Calculated properties

crystal & system & theory & decadic logarithm of the forward rate coefficient in s⁻¹ at 200 °C & decadic logarithm of the forward rate coefficient in s⁻¹ at 300 °C & decadic logarithm of the forward rate coefficient in s⁻¹ at 400 °C & 300 °C reverse rate constant per site at unit coverages, log10(k/s⁻¹) \\
\hline
CH$_3$NC(CH$_3$)(O)NCH$_3$_ads → Me-amd_ads + O_ads on the (111) face of Ni & Me-amd: N,N'-dimethylacetamidinate & harmonic transition-state theory on RPBE//rev-vdW-DF2 & 8.6 & 9.5 & 10.1 & -4.3 \\